1. AlN (wurtzite), B content 16.7% of cation sites, (0001) film at 0% biaxial strain, one quasi-random Al40B8N48 cell, uniform polarization reversal through the layered hexagonal structure: r2SCAN Psp (half the switching charge along c) 143.0 μC cm⁻²